Ge(111) surface with H termination, reaction GeH3SiH3(g) + H* → GeH3* + SiH4(g) (exchange with a surface group; the molecule's Ge atom gives one of its own H atoms to the leaving group, and takes the surface's) at a surface Ge atom, lateral cell area of 1.25 nm²; RPBE//r2SCAN+rVV10 (remark: not checked against measurements); activation barrier (from the adsorbed state): 1.40 eV; transition-state energy (relative to the separated reactants): 1.59 eV; reverse barrier (from the adsorbed products): 1.68 eV; overall barrier (largest rise from any state to a later one, desorption included): 1.59 eV
α-cristobalite SiO2(101) surface with a coverage of 4.9 F/nm², etch step (*O)3SiF + CF3(g) → (*O)2SiF(CF3) + *O• (CF3• breaking the Si-O back bond, from the Si side), 1.63 nm² slab model; r2SCAN+rVV10 (remark: this method missed its lab check on barriers; a lower path may exist; semilocal DFT tends to lower or remove radicals' barriers); activation barrier (from the adsorbed state): 2.57 eV; transition-state energy (relative to the separated reactants): 2.36 eV; reverse barrier: 0.15 eV; overall barrier (largest rise from any state to a later one): 2.57 eV
clean Si(001)-(2×1), reaction C (second layer) + Si (top layer) → C (top layer) + Si (second layer) (direct exchange between the top two layers; the two bonded atoms swap places directly, with no adatom or vacancy to help), lateral cell area of 2.36 nm²; rev-vdW-DF2//r2SCAN+rVV10 (remark: not checked against measurements; a bare dimer is flat rather than buckled in some state; a structure isn't fully relaxed; its electronic state is in doubt; the reference surface relaxed to a lower form); activation barrier (largest rise from a minimum to a saddle): 1.79 eV; reverse barrier (largest rise from a minimum to a saddle): 2.17 eV
bare wurtzite ZnO(10-10), ligand transfer O* + SiF4 → O-SiF3* + F*, which hands F to a top Zn atom (originally bonded to 3 O), 1.34 nm² cell; HSE06-D3(BJ)//r2SCAN+rVV10 (remark: not checked against measurements; a higher saddle may lie on the way; the saddle covers only a later part of the step); activation barrier (from the adsorbed state): 0.55 eV; transition-state energy (relative to the separated reactants): -1.37 eV
h-La2O3(0001), bare, etch step CH2F2(g) → CH2F (on 1 La and 1 O) + F (on 3 La), with the surface's La-O formed (CH2F2 breaking its C-F bond), 1.20 nm² slab model; r2SCAN+rVV10 (remark: not checked against measurements; a lower path may exist); activation barrier (from the adsorbed state): 2.07 eV; transition-state energy (relative to the separated reactants): 1.63 eV; reverse barrier: 3.59 eV; overall barrier (largest rise from any state to a later one): 2.07 eV
(-111) surface of monoclinic HfO2, hydroxylated with 2.3 terminal and 2.3 bridging OH per nm², reaction O-H* + GaCl3 → O-GaCl2* + HCl (first ligand exchange), lateral cell size 1.31 nm²; r2SCAN+rVV10 (remark: this method missed its lab check on barriers; a higher saddle may lie on the way); activation barrier (from the adsorbed state): 1.33 eV; transition-state energy (relative to the separated reactants): -1.42 eV; reverse barrier (from an intermediate): 0.83 eV; overall barrier (largest rise from any state to a later one, desorption included): 1.44 eV
clean (111)A surface of GaAs with 2×2 reconstruction, reaction Al(CH3)3(g) → Al(CH3)2* + CH3* (dissociative adsorption; Al(CH3)2 goes to the As atom and CH3 to the Ga atom) at two bonded surface atoms (bare Ga and bare As), lateral cell area of 1.66 nm²; ωB97M-V//r2SCAN+rVV10 (remark: r2SCAN+rVV10 missed its lab check on barriers); activation barrier (from the adsorbed state): 0.07 eV; transition-state energy (relative to the separated reactants): -0.79 eV; reverse barrier: 0.55 eV; overall barrier (largest rise from any state to a later one): 0.07 eV
(10-10)-oriented β-Si3N4 covered by NH2 and NH species at respective areal densities of 4.5 and 4.5 per nm², etch step (*N)2Si(OH)2 + H2O(g) → (*N)Si(OH)3 + *NH (H2O breaking the Si-N back bond, with a neighbouring group of the surface as the proton's relay; once the site has reacted with 1 H2O), 1.32 nm² slab model; r2SCAN+rVV10 (remark: this method missed its lab check on barriers); activation barrier (from the adsorbed state): 1.84 eV; transition-state energy (relative to the separated reactants): 1.17 eV; reverse barrier: 1.53 eV
amorphous MgSiO3, reaction Mg-O + NH3 → Mg-NH2 + H-O of one molecule with one Mg-O bond, at the bond with the lowest transition state found; r2SCAN+rVV10 (remark: barely checked against measurements; a learned potential made the glass; probably about 0.2 eV too low, to judge by coupled cluster on molecules; the search is unsure in glasses with a metal; the attacked bond doesn't fully break; includes the molecule's move from another atom, where it may react more easily); activation barrier (from the molecule's lowest state beside the bond): 1.20 eV
β-ZrF4(100) slab, ligand transfer F* + Al(C2H5)3 → C2H5* + AlF(C2H5)2, which hands C2H5 to a top Zr atom (originally bonded to 6 F), A = 1.54 nm² per surface cell; ωB97M-V//r2SCAN+rVV10 (remark: r2SCAN+rVV10 missed its lab check on barriers; a higher saddle may lie on the way; a lower path may exist); activation barrier (from the adsorbed state): 0.06 eV; transition-state energy (relative to the separated reactants): -0.89 eV; reverse barrier (from the adsorbed products): 0.99 eV
bare α-Al2O3(0001), etch step SF6(g) → 3 F (each on 1 Al) + SF3 (near the surface, with no covalent bond to it), where the SF3 is held as a cation (SF6 breaking its S-F bond), 1.37 nm² cell; HSE06-D3(BJ)//r2SCAN+rVV10 (remark: not checked against measurements; a spin crossing wasn't calculated; the saddle may be that of another motion); activation barrier (from the adsorbed state): 1.64 eV; transition-state energy (relative to the separated reactants): 1.22 eV; reverse barrier: 2.59 eV; overall barrier (largest rise from any state to a later one): 1.64 eV
ZnF2(110) plus one ZnF2 unit, ligand transfer F* + Hhfac → hfac* + HF, which hands hfac to the added Zn atom (originally bonded to 5 F), A = 1.65 nm² per surface cell; r2SCAN+rVV10 (remark: this method missed its lab check on barriers); activation barrier (from the adsorbed state): 0.68 eV; transition-state energy (relative to the separated reactants): -0.84 eV; reverse barrier (from the adsorbed products): 0.51 eV